DFT results

Q: What does PBE+rVV10L give for Cu2Sb in P4/nmm (+0.75% biaxial strain in the (001) plane)?
A: The density of states within about 0.2 eV of the Fermi level is 0.316 states/eV per atom.

Q: What does r²SCAN+rVV10 give for Ge2SiC in P-6m2?
A: The density of states within about 0.2 eV of the Fermi level is 0.175 states/eV per atom and the mean Fermi velocity is 3.482 10⁵ m/s.

Task: estimate the r²SCAN+rVV10 result for TiTeSe in P3m1 (on the lattice of PdTeSe) (remark: doubtful).
Answer: density of states within about 0.2 eV of the Fermi level 0.415 states/eV per atom

Q: What does LDA give for NbWMoS6 in Cm (-1.5% biaxial strain in the (010) plane)?
A: The density of states within about 0.2 eV of the Fermi level is 0.325 states/eV per atom.

Task: estimate the PBEsol result for Ag2CoSn in P4/nmm (sheared by +1.2% between the [001] and [110] axes).
Answer: density of states within about 0.2 eV of the Fermi level 0.468 states/eV per atom, energy relative to the unstrained cell 0.225 meV/atom and shear stress 0.405 GPa

Q: What does optB86b-vdW give for Co2CuSn in F-43m (external pressure of 1.5 GPa)?
A: The density of states within about 0.2 eV of the Fermi level is 1.476 states/eV per atom, the mean Fermi velocity is 2.161 10⁵ m/s, the spin polarisation near the Fermi level is -71.29 % and the largest spin moment on one atom is 1.357 μB.

Task: estimate the PW91 result for YHfRu2 in P4/mmm (-1.2% biaxial strain in the (001) plane).
Answer: density of states within about 0.2 eV of the Fermi level 0.404 states/eV per atom and mean Fermi velocity 6.972 10⁵ m/s

Q: What does PBEsol give for Hf3ZrN4 in C2/m?
A: The density of states within about 0.2 eV of the Fermi level is 0.299 states/eV per atom.

Task: estimate the PBE result for AuCu I.
Answer: density of states within about 0.2 eV of the Fermi level 0.296 states/eV per atom, shear modulus (Hill average) 35.68 GPa, Young's modulus (Hill average) 98.71 GPa, elastic constant C11 190.9 GPa, elastic constant C12 113.8 GPa and elastic constant C13 127.3 GPa
In experiments on AuCu (fcc, Fm-3m), the Young's modulus is 102.97 GPa (polycrystal).

Task: estimate the PBEsol result for ZrHf3Si4 in Pm (-2.4% equibiaxial strain in (001)).
Answer: density of states within about 0.2 eV of the Fermi level 0.245 states/eV per atom

Q: What does PBEsol give for LiPdIn2 in Fm-3m?
A: The density of states within about 0.2 eV of the Fermi level is 0.259 states/eV per atom, the mean Fermi velocity is 10.52 10⁵ m/s, the Drude plasma energy (mean over directions) is 6.861 eV and the resistivity times mean free path, ρλ (mean over directions) is 12.10 10⁻¹⁶ Ω m².

Task: estimate the PBE result for Ti3Al5 in Pmmm.
Answer: density of states within about 0.2 eV of the Fermi level 0.597 states/eV per atom

Task: estimate the PBE result for Si5CGe4 in R3m.
Answer: density of states within about 0.2 eV of the Fermi level 0.082 states/eV per atom

Q: What does r2SCAN give for ThNi2Si2 in I4/mmm?
A: The density of states within about 0.2 eV of the Fermi level is 0.535 states/eV per atom.

Task: estimate the LDA result for Ba2FeVO6 in Pmm2.
Answer: density of states within about 0.2 eV of the Fermi level 0.274 states/eV per atom, spin polarisation near the Fermi level -39.84 % and largest spin moment on one atom 3.190 μB

Q: What does LDA give for Zr3O in P6_322?
A: The density of states within about 0.2 eV of the Fermi level is 0.689 states/eV per atom.